DFT results

r²SCAN+U run on Bi₂FeO₈Sb [No. 65] finished: Drude plasma frequency = 2.23 eV, Fermi velocity vF (rms) = 3.39 ×10⁵ m/s, product of resistivity and mean free path = 35.9 ×10⁻¹⁶ Ω m², minimum unscreened plasma frequency = 1.53 eV, largest principal plasma frequency = 2.96 eV, ρλ along the most favorable axis = 21.8 ×10⁻¹⁶ Ω m²
r2SCAN run on SrPt2Zn2 [I4/mmm] finished: Drude plasma frequency = 3.83 eV, Fermi velocity vF (rms) = 5.62 ×10⁵ m/s, product of resistivity and mean free path = 23.3 ×10⁻¹⁶ Ω m², minimum unscreened plasma frequency = 3.73 eV, largest principal plasma frequency = 3.88 eV, ρλ along the most favorable axis = 20.5 ×10⁻¹⁶ Ω m²
r2SCAN run on IrMg₄Y [No. 51] finished: Drude plasma frequency = 3.59 eV, Fermi velocity vF (rms) = 4.53 ×10⁵ m/s, product of resistivity and mean free path = 19.1 ×10⁻¹⁶ Ω m², minimum unscreened plasma frequency = 2.42 eV, largest principal plasma frequency = 4.32 eV, ρλ along the most favorable axis = 13.3 ×10⁻¹⁶ Ω m²
r2SCAN run on B₁₂CaY [No. 225] finished: Drude plasma frequency = 4.05 eV, Fermi velocity vF (rms) = 9.37 ×10⁵ m/s, product of resistivity and mean free path = 28.3 ×10⁻¹⁶ Ω m²
r²SCAN+rVV10 run on C₂ISr₂ [No. 2] finished: Drude plasma frequency = 1.87 eV, Fermi velocity vF (rms) = 3.83 ×10⁵ m/s, product of resistivity and mean free path = 56.2 ×10⁻¹⁶ Ω m², minimum unscreened plasma frequency = 0.95 eV, largest principal plasma frequency = 2.35 eV, ρλ along the most favorable axis = 34.0 ×10⁻¹⁶ Ω m²
r²SCAN+rVV10 run on AgBaSe₂ [No. 129] finished: Drude plasma frequency = 4.29 eV, Fermi velocity vF (rms) = 12.3 ×10⁵ m/s, product of resistivity and mean free path = 32.8 ×10⁻¹⁶ Ω m², minimum unscreened plasma frequency = 0.13 eV, largest principal plasma frequency = 5.26 eV, ρλ along the most favorable axis = 21.9 ×10⁻¹⁶ Ω m²
r²SCAN+rVV10 run on Cs₃NpSe₉U₂ [No. 164] finished: Drude plasma frequency = 1.19 eV, Fermi velocity vF (rms) = 2.31 ×10⁵ m/s, product of resistivity and mean free path = 85.6 ×10⁻¹⁶ Ω m², minimum unscreened plasma frequency = 1.00 eV, largest principal plasma frequency = 1.28 eV, ρλ along the most favorable axis = 75.5 ×10⁻¹⁶ Ω m²
r2SCAN run on CoIr₂La₆ [No. 14] finished: Drude plasma frequency = 2.01 eV, Fermi velocity vF (rms) = 2.07 ×10⁵ m/s, product of resistivity and mean free path = 27.5 ×10⁻¹⁶ Ω m², minimum unscreened plasma frequency = 1.94 eV, largest principal plasma frequency = 2.06 eV, ρλ along the most favorable axis = 26.1 ×10⁻¹⁶ Ω m²